First-principles data

Compound, Symmetry, Method, Remark, Highest zone-center phonon [cm-1]
Mg₃TaS₄ (magnesium tantalum sulfide), "Cmmm, no. 65", MACE-MPA-0 (machine-learned potential), without LO-TO splitting, 311